Simulation summary

Within r2SCANh, MgZn2N2 (P-3m1, #164) is found to have a computed band gap of 1.40 eV.
Within r²SCAN, BaMg2N2 (P-3m1, #164) is found to have a computed band gap of 1.34 eV.
Within GGA-PBEsol, RbTi5O4Te2 (P4/mmm, #123) is found to have a computed band gap of 0.00 eV.
Within HSE, MgIn4Al2SiP8 (P2, #3) is found to have a computed band gap of 2.01 eV.